With r²SCAN+rVV10, we obtain for a Pbcn HfO2 (001) slab in vacuum (6 cation layers) (Miller indices referred to a 4.9 × 5.7 × 5.2 Å cell, 2 H2O adsorbed per 28 Å² surface cell on each side) (remark: not checked against measurements) an ECoN in cation layer 1 from the surface (mean of both sides) of 5.9, an ECoN in cation layer 2 from the surface (mean of both sides) of 5.9 and an ECoN in cation layer 3 from the surface (mean of both sides) of 5.9.
With r²SCAN+rVV10, we obtain for a vacuum-separated ZrO2 (101) slab containing 4 cation planes and constructed from the non-centrosymmetric orthorhombic structure (space group Pca2_1) (polarization along c, 1 F⁻ adsorbed on the positive surface and 1 O replaced by F on the negative surface per 37 Å² cell) (remark: not checked against measurements) an ECN of cation layer 1 from the P+ surface of 5.1, an ECN of cation layer 2 from the P+ surface of 6.6, an ECN of cation layer 3 from the P+ surface of 6.8 and an ECN of cation layer 4 from the P+ surface of 5.0.
With r²SCAN+rVV10, we obtain for a vacuum-separated Hf0.5Zr0.5O2 (101) slab containing 8 cation planes and constructed from the non-centrosymmetric orthorhombic structure (space group Pca2_1) (P ∥ c, alt. Hf/Zr planes, Cl⁻ ads. on (+) face, H⁺ ads. on (−) face, 1 each per 37 Å²) (remark: not checked against measurements) an ECN of cation layer 1 from the P+ surface of 5.1, an ECN of cation layer 2 from the P+ surface of 6.7, an ECN of cation layer 3 from the P+ surface of 6.8, an ECN of cation layer 4 from the P+ surface of 6.8, an ECN of cation layer 5 from the P+ surface of 6.8 and an ECN of cation layer 6 from the P+ surface of 6.8.